When chalcopyrite AlCuTe<sub>2</sub> is calculated with AMSET without the carriers' screening of phonons (r²SCAN's bands fitted to HSE06's, with spin-orbit coupling), the relative contribution of polar optical phonons to hole scattering in the pure crystal at 600 K is 94 %, the p-type power factor anisotropy at 600 K (AMSET, best-axis peak over worst-axis value at the same doping) is 1.1, the peak thermoelectric power factor (PF) for holes along the most favorable axis calculated with AMSET at 600 K is 24.1 μW/(cm K²), the AMSET electrical conductivity at 600 K for a hole concentration of 10¹⁹ cm⁻³ is 68 S/cm and the hole mobility at p = 10¹⁹ cm⁻³ and 600 K (AMSET) is 43 cm²/Vs.
When BNa<sub>3</sub>P<sub>2</sub> (space group P2<sub>1</sub>/c) is calculated with AMSET without the carriers' screening of phonons (r²SCAN's bands fitted to HSE06's, with spin-orbit coupling), the relative contribution of polar optical phonons to hole scattering in the pure crystal at 600 K is 97 %, the p-type power factor anisotropy at 600 K (AMSET, best-axis peak over worst-axis value at the same doping) is 4.0, the peak thermoelectric power factor (PF) for holes along the most favorable axis calculated with AMSET at 600 K is 3.1 μW/(cm K²), the AMSET electrical conductivity at 600 K for a hole concentration of 10¹⁹ cm⁻³ is 3 S/cm and the hole mobility at p = 10¹⁹ cm⁻³ and 600 K (AMSET) is 2 cm²/Vs.
We ran AMSET without the carriers' screening of phonons (r²SCAN's bands fitted to HSE06's, with spin-orbit coupling) on Cd<sub>4</sub>GeSe<sub>6</sub> (space group Cc) and found that its relative contribution of polar optical phonons to hole scattering in the pure crystal at 600 K is 96 %, its p-type power factor anisotropy at 600 K (AMSET, best-axis peak over worst-axis value at the same doping) is 3.2, its peak thermoelectric power factor (PF) for holes along the most favorable axis calculated with AMSET at 600 K is 5.6 μW/(cm K²), its AMSET electrical conductivity at 600 K for a hole concentration of 10¹⁹ cm⁻³ is 7 S/cm and its hole mobility at p = 10¹⁹ cm⁻³ and 600 K (AMSET) is 4 cm²/Vs.
When kesterite-type Cu<sub>2</sub>S<sub>4</sub>SnZn is calculated with AMSET without the carriers' screening of phonons (r²SCAN's bands fitted to HSE06's, with spin-orbit coupling), the relative contribution of polar optical phonons to hole scattering in the pure crystal at 600 K is 92 %, the p-type power factor anisotropy at 600 K (AMSET, best-axis peak over worst-axis value at the same doping) is 1.0, the peak thermoelectric power factor (PF) for holes along the most favorable axis calculated with AMSET at 600 K is 36.1 μW/(cm K²), the AMSET electrical conductivity at 600 K for a hole concentration of 10¹⁹ cm⁻³ is 29 S/cm and the hole mobility at p = 10¹⁹ cm⁻³ and 600 K (AMSET) is 18 cm²/Vs.
When CuGaTe<sub>4</sub>Zn<sub>2</sub> (space group I-42m) is calculated with AMSET without the carriers' screening of phonons (r²SCAN's bands fitted to HSE06's, with spin-orbit coupling), the relative contribution of polar optical phonons to hole scattering in the pure crystal at 600 K is 92 %, the p-type power factor anisotropy at 600 K (AMSET, best-axis peak over worst-axis value at the same doping) is 1.1, the peak thermoelectric power factor (PF) for holes along the most favorable axis calculated with AMSET at 600 K is 20.0 μW/(cm K²), the AMSET electrical conductivity at 600 K for a hole concentration of 10¹⁹ cm⁻³ is 73 S/cm and the hole mobility at p = 10¹⁹ cm⁻³ and 600 K (AMSET) is 46 cm²/Vs.
When AlGaN<sub>2</sub> (space group P3m1) is calculated with AMSET without the carriers' screening of phonons (r²SCAN's bands fitted to HSE06's, with spin-orbit coupling), the relative contribution of polar optical phonons to hole scattering in the pure crystal at 600 K is 86 %, the p-type power factor anisotropy at 600 K (AMSET, best-axis peak over worst-axis value at the same doping) is 1.8, the peak thermoelectric power factor (PF) for holes along the most favorable axis calculated with AMSET at 600 K is 12.5 μW/(cm K²), the AMSET electrical conductivity at 600 K for a hole concentration of 10¹⁹ cm⁻³ is 11 S/cm and the hole mobility at p = 10¹⁹ cm⁻³ and 600 K (AMSET) is 7 cm²/Vs.
We ran AMSET without the carriers' screening of phonons (r²SCAN's bands fitted to HSE06's, with spin-orbit coupling) on Cl<sub>3</sub>RhTe<sub>6</sub> (space group R-3c) and found that its relative contribution of polar optical phonons to hole scattering in the pure crystal at 600 K is 93 %, its p-type power factor anisotropy at 600 K (AMSET, best-axis peak over worst-axis value at the same doping) is 1.3, its peak thermoelectric power factor (PF) for holes along the most favorable axis calculated with AMSET at 600 K is 6.8 μW/(cm K²), its AMSET electrical conductivity at 600 K for a hole concentration of 10¹⁹ cm⁻³ is 21 S/cm and its hole mobility at p = 10¹⁹ cm⁻³ and 600 K (AMSET) is 13 cm²/Vs.
We ran AMSET without the carriers' screening of phonons (r²SCAN's bands fitted to HSE06's, with spin-orbit coupling) on GeLi<sub>2</sub>SrTe<sub>4</sub> (space group I-42m) and found that its relative contribution of polar optical phonons to hole scattering in the pure crystal at 600 K is 99 %, its p-type power factor anisotropy at 600 K (AMSET, best-axis peak over worst-axis value at the same doping) is 2.2, its peak thermoelectric power factor (PF) for holes along the most favorable axis calculated with AMSET at 600 K is 4.8 μW/(cm K²), its AMSET electrical conductivity at 600 K for a hole concentration of 10¹⁹ cm⁻³ is 23 S/cm and its hole mobility at p = 10¹⁹ cm⁻³ and 600 K (AMSET) is 14 cm²/Vs.
We ran AMSET without the carriers' screening of phonons (r²SCAN's bands fitted to HSE06's, with spin-orbit coupling) on beta-Ca<sub>3</sub>N<sub>2</sub> and found that its relative contribution of polar optical phonons to hole scattering in the pure crystal at 600 K is 88 %, its p-type power factor anisotropy at 600 K (AMSET, best-axis peak over worst-axis value at the same doping) is 1.4, its peak thermoelectric power factor (PF) for holes along the most favorable axis calculated with AMSET at 600 K is 8.8 μW/(cm K²), its AMSET electrical conductivity at 600 K for a hole concentration of 10¹⁹ cm⁻³ is 2 S/cm and its hole mobility at p = 10¹⁹ cm⁻³ and 600 K (AMSET) is 1 cm²/Vs.
We ran AMSET without the carriers' screening of phonons (r²SCAN's bands fitted to HSE06's, with spin-orbit coupling) on SrTa8O14 (space group Pbam) and found that its relative contribution of polar optical phonons to hole scattering in the pure crystal at 600 K is 96 %, its p-type power factor anisotropy at 600 K (AMSET, best-axis peak over worst-axis value at the same doping) is 2.2, its peak thermoelectric power factor (PF) for holes along the most favorable axis calculated with AMSET at 600 K is 1.9 μW/(cm K²), its AMSET electrical conductivity at 600 K for a hole concentration of 10¹⁹ cm⁻³ is 1 S/cm and its hole mobility at p = 10¹⁹ cm⁻³ and 600 K (AMSET) is 0.0 cm²/Vs.
We ran AMSET without the carriers' screening of phonons (r²SCAN's bands fitted to HSE06's, with spin-orbit coupling) on guanajuatite (Bi<sub>2</sub>Se<sub>3</sub>) and found that its relative contribution of polar optical phonons to hole scattering in the pure crystal at 600 K is 92 %, its p-type power factor anisotropy at 600 K (AMSET, best-axis peak over worst-axis value at the same doping) is 5.8, its peak thermoelectric power factor (PF) for holes along the most favorable axis calculated with AMSET at 600 K is 13.6 μW/(cm K²), its AMSET electrical conductivity at 600 K for a hole concentration of 10¹⁹ cm⁻³ is 5 S/cm and its hole mobility at p = 10¹⁹ cm⁻³ and 600 K (AMSET) is 3 cm²/Vs.
We ran AMSET without the carriers' screening of phonons (r²SCAN's bands fitted to HSE06's, with spin-orbit coupling) on Ag<sub>3</sub>K<sub>2</sub>P<sub>2</sub>Rb (space group R-3m) and found that its relative contribution of polar optical phonons to hole scattering in the pure crystal at 600 K is 96 %, its p-type power factor anisotropy at 600 K (AMSET, best-axis peak over worst-axis value at the same doping) is 1.7, its peak thermoelectric power factor (PF) for holes along the most favorable axis calculated with AMSET at 600 K is 8.6 μW/(cm K²), its AMSET electrical conductivity at 600 K for a hole concentration of 10¹⁹ cm⁻³ is 10 S/cm and its hole mobility at p = 10¹⁹ cm⁻³ and 600 K (AMSET) is 6 cm²/Vs.
When B<sub>4</sub>Mg (space group Pnma) is calculated with AMSET without the carriers' screening of phonons (r²SCAN's bands fitted to HSE06's, with spin-orbit coupling), the relative contribution of polar optical phonons to hole scattering in the pure crystal at 600 K is 99 %, the p-type power factor anisotropy at 600 K (AMSET, best-axis peak over worst-axis value at the same doping) is 2.9, the peak thermoelectric power factor (PF) for holes along the most favorable axis calculated with AMSET at 600 K is 12.1 μW/(cm K²), the AMSET electrical conductivity at 600 K for a hole concentration of 10¹⁹ cm⁻³ is 84 S/cm and the hole mobility at p = 10¹⁹ cm⁻³ and 600 K (AMSET) is 52 cm²/Vs.
When Ag<sub>2</sub>GeO<sub>3</sub> (space group P2<sub>1</sub>2<sub>1</sub>2<sub>1</sub>) is calculated with AMSET without the carriers' screening of phonons (r²SCAN's bands fitted to HSE06's, with spin-orbit coupling), the relative contribution of polar optical phonons to hole scattering in the pure crystal at 600 K is 85 %, the p-type power factor anisotropy at 600 K (AMSET, best-axis peak over worst-axis value at the same doping) is 3.2, the peak thermoelectric power factor (PF) for holes along the most favorable axis calculated with AMSET at 600 K is 1.8 μW/(cm K²), the AMSET electrical conductivity at 600 K for a hole concentration of 10¹⁹ cm⁻³ is 1 S/cm and the hole mobility at p = 10¹⁹ cm⁻³ and 600 K (AMSET) is 1 cm²/Vs.
We ran AMSET without the carriers' screening of phonons (r²SCAN's bands fitted to HSE06's, with spin-orbit coupling) on SeTe<sub>2</sub>Zn<sub>3</sub> (space group Cc) and found that its relative contribution of polar optical phonons to hole scattering in the pure crystal at 600 K is 95 %, its p-type power factor anisotropy at 600 K (AMSET, best-axis peak over worst-axis value at the same doping) is 1.3, its peak thermoelectric power factor (PF) for holes along the most favorable axis calculated with AMSET at 600 K is 14.1 μW/(cm K²), its AMSET electrical conductivity at 600 K for a hole concentration of 10¹⁹ cm⁻³ is 32 S/cm and its hole mobility at p = 10¹⁹ cm⁻³ and 600 K (AMSET) is 20 cm²/Vs.
We ran AMSET without the carriers' screening of phonons (r²SCAN's bands fitted to HSE06's, with spin-orbit coupling) on AsNa (space group P2<sub>1</sub>2<sub>1</sub>2<sub>1</sub>) and found that its relative contribution of polar optical phonons to hole scattering in the pure crystal at 600 K is 98 %, its p-type power factor anisotropy at 600 K (AMSET, best-axis peak over worst-axis value at the same doping) is 1.6, its peak thermoelectric power factor (PF) for holes along the most favorable axis calculated with AMSET at 600 K is 4.3 μW/(cm K²), its AMSET electrical conductivity at 600 K for a hole concentration of 10¹⁹ cm⁻³ is 9 S/cm and its hole mobility at p = 10¹⁹ cm⁻³ and 600 K (AMSET) is 5 cm²/Vs.
When AgAlSe<sub>4</sub>Sn (space group I-4) is calculated with AMSET without the carriers' screening of phonons (r²SCAN's bands fitted to HSE06's, with spin-orbit coupling), the relative contribution of polar optical phonons to hole scattering in the pure crystal at 600 K is 91 %, the p-type power factor anisotropy at 600 K (AMSET, best-axis peak over worst-axis value at the same doping) is 1.0, the peak thermoelectric power factor (PF) for holes along the most favorable axis calculated with AMSET at 600 K is 7.6 μW/(cm K²), the AMSET electrical conductivity at 600 K for a hole concentration of 10¹⁹ cm⁻³ is 6 S/cm and the hole mobility at p = 10¹⁹ cm⁻³ and 600 K (AMSET) is 4 cm²/Vs.
We ran AMSET without the carriers' screening of phonons (r²SCAN's bands fitted to HSE06's, with spin-orbit coupling) on chalcopyrite As<sub>2</sub>BeGe and found that its relative contribution of polar optical phonons to hole scattering in the pure crystal at 600 K is 82 %, its p-type power factor anisotropy at 600 K (AMSET, best-axis peak over worst-axis value at the same doping) is 1.0, its peak thermoelectric power factor (PF) for holes along the most favorable axis calculated with AMSET at 600 K is 47.9 μW/(cm K²), its AMSET electrical conductivity at 600 K for a hole concentration of 10¹⁹ cm⁻³ is 190 S/cm and its hole mobility at p = 10¹⁹ cm⁻³ and 600 K (AMSET) is 118 cm²/Vs.
When zinc-blende AsGa (space group F-43m) is calculated with AMSET without the carriers' screening of phonons (r²SCAN's bands fitted to HSE06's, with spin-orbit coupling), the relative contribution of polar optical phonons to hole scattering in the pure crystal at 600 K is 86 %, the p-type power factor anisotropy at 600 K (AMSET, best-axis peak over worst-axis value at the same doping) is 1.0, the peak thermoelectric power factor (PF) for holes along the most favorable axis calculated with AMSET at 600 K is 39.8 μW/(cm K²), the AMSET electrical conductivity at 600 K for a hole concentration of 10¹⁹ cm⁻³ is 135 S/cm and the hole mobility at p = 10¹⁹ cm⁻³ and 600 K (AMSET) is 84 cm²/Vs.
When MgGeAs2 (space group I-42d) is calculated with AMSET without the carriers' screening of phonons (r²SCAN's bands fitted to HSE06's, with spin-orbit coupling), the relative contribution of polar optical phonons to hole scattering in the pure crystal at 600 K is 93 %, the p-type power factor anisotropy at 600 K (AMSET, best-axis peak over worst-axis value at the same doping) is 1.1, the peak thermoelectric power factor (PF) for holes along the most favorable axis calculated with AMSET at 600 K is 24.5 μW/(cm K²), the AMSET electrical conductivity at 600 K for a hole concentration of 10¹⁹ cm⁻³ is 86 S/cm and the hole mobility at p = 10¹⁹ cm⁻³ and 600 K (AMSET) is 54 cm²/Vs.
When AgAlGeSe<sub>4</sub> (space group I-4) is calculated with AMSET without the carriers' screening of phonons (r²SCAN's bands fitted to HSE06's, with spin-orbit coupling), the relative contribution of polar optical phonons to hole scattering in the pure crystal at 600 K is 90 %, the p-type power factor anisotropy at 600 K (AMSET, best-axis peak over worst-axis value at the same doping) is 1.3, the peak thermoelectric power factor (PF) for holes along the most favorable axis calculated with AMSET at 600 K is 14.3 μW/(cm K²), the AMSET electrical conductivity at 600 K for a hole concentration of 10¹⁹ cm⁻³ is 5 S/cm and the hole mobility at p = 10¹⁹ cm⁻³ and 600 K (AMSET) is 3 cm²/Vs.
We ran AMSET without the carriers' screening of phonons (r²SCAN's bands fitted to HSE06's, with spin-orbit coupling) on cubic GaP and found that its relative contribution of polar optical phonons to hole scattering in the pure crystal at 600 K is 86 %, its p-type power factor anisotropy at 600 K (AMSET, best-axis peak over worst-axis value at the same doping) is 1.0, its peak thermoelectric power factor (PF) for holes along the most favorable axis calculated with AMSET at 600 K is 51.1 μW/(cm K²), its AMSET electrical conductivity at 600 K for a hole concentration of 10¹⁹ cm⁻³ is 82 S/cm and its hole mobility at p = 10¹⁹ cm⁻³ and 600 K (AMSET) is 51 cm²/Vs.
When HgP<sub>2</sub> (space group P6<sub>3</sub>/mmc) (temperature: 600, bands: hse06, carriers: holes, doping: 21) is calculated with AMSET (r²SCAN's bands fitted to HSE06's, with spin-orbit coupling), the relative contribution of polar optical phonons to hole scattering in the pure crystal at 600 K is 65 % and the intrinsic hole–polar-phonon scattering rate at 600 K is 4.6 per ps.
We ran AMSET without the carriers' screening of phonons (r²SCAN's bands fitted to HSE06's, with spin-orbit coupling) on NaGaTe2 (space group I4/mcm) and found that its relative contribution of polar optical phonons to hole scattering in the pure crystal at 600 K is 98 %, its p-type power factor anisotropy at 600 K (AMSET, best-axis peak over worst-axis value at the same doping) is 1.3, its peak thermoelectric power factor (PF) for holes along the most favorable axis calculated with AMSET at 600 K is 10.2 μW/(cm K²), its AMSET electrical conductivity at 600 K for a hole concentration of 10¹⁹ cm⁻³ is 18 S/cm and its hole mobility at p = 10¹⁹ cm⁻³ and 600 K (AMSET) is 11 cm²/Vs.